Calculated properties

Task: estimate the PBEsol on r2SCAN geometries result for an Sb atom occupying an Nb site in amorphous NbN (average over sites) (remark: not checked against measurements; a learned potential made the glass; sites were chosen for an easy hop of the host's atom).
Answer: binding energy with an adjacent niobium vacancy, positive when binding is favorable 0.31 eV